{"formula": "AlSb (aluminum antimonide)", "sg": "F-43m", "case": "aluminum recoil atom, struck atom coordinated to 4 Sb, 144 atoms per cell, 0 K, momentum transfer along [-1 1 0.2], 43° off the direction to a bonded atom, Al lying 4.3 Å downrange at a lateral offset of 0.6 Å", "xc": "r2SCAN molecular dynamics", "peak kinetic energy of any non-PKA atom (6.91 eV recoil) [eV]": 2.1, "peak kinetic energy of any non-PKA atom (8.29 eV recoil) [eV]": 0.8, "peak kinetic energy of any non-PKA atom (9.09 eV recoil) [eV]": 0.7, "peak kinetic energy of any non-PKA atom (9.95 eV recoil) [eV]": 0.8}
{"formula": "SiO₂ (silica)", "case": "silicon recoil atom, α-quartz type, PKA coordinated by 4 O, 180-atom supercell, 0 K, recoil direction [-0.41 0.18 0.24 -1], 51° from the direction to a bonded neighbor, impact parameter 1.2 Å with the O atom 1.1 Å ahead", "xc": "r2SCAN molecular dynamics", "peak kinetic energy of any non-PKA atom (11.9 eV recoil) [eV]": 1.6, "peak kinetic energy of any non-PKA atom (14.3 eV recoil) [eV]": 1.7, "peak kinetic energy of any non-PKA atom (17.2 eV recoil) [eV]": 1.9, "peak kinetic energy of any non-PKA atom (20.6 eV recoil) [eV]": 2.1, "peak kinetic energy of any non-PKA atom (24.8 eV recoil) [eV]": 2.4, "peak kinetic energy of any non-PKA atom (29.7 eV recoil) [eV]": 2.5}
{"formula": "InGaZnO₄ (IGZO)", "case": "oxygen recoil atom, Ga/Zn-ordered layered cell with b shortest and c longest, coordinated by 2 Ga and 2 Zn, 182-atom cell, 0 K, kick direction [1 -0.3 -0.75], 42° off the closest bond direction, missing the O atom 2.6 Å downrange by 0.3 Å", "xc": "r2SCAN molecular dynamics", "remark": "may be off, as a trajectory didn't conserve energy well", "peak kinetic energy of any non-PKA atom (22.6 eV recoil) [eV]": 7.6, "peak kinetic energy of any non-PKA atom (24.8 eV recoil) [eV]": 9.6}
{"formula": "SiC (silicon carbide)", "sg": "P6₃mc", "case": "silicon recoil atom, 4H polytype, PKA on one of the inequivalent sites, coordinated by 4 C, 192-atom supercell at 0 K, recoil direction about 3° from [0001] and 3° from the direction to a bonded neighbor, impact parameter 0.1 Å with the C atom 1.9 Å ahead", "xc": "r2SCAN molecular dynamics", "peak kinetic energy of any non-PKA atom (11.9 eV recoil) [eV]": 5.3, "peak kinetic energy of any non-PKA atom (14.3 eV recoil) [eV]": 6.8, "peak kinetic energy of any non-PKA atom (17.2 eV recoil) [eV]": 8.6, "peak kinetic energy of any non-PKA atom (20.6 eV recoil) [eV]": 10.7, "peak kinetic energy of any non-PKA atom (24.8 eV recoil) [eV]": 13.6, "peak kinetic energy of any non-PKA atom (29.7 eV recoil) [eV]": 17.0}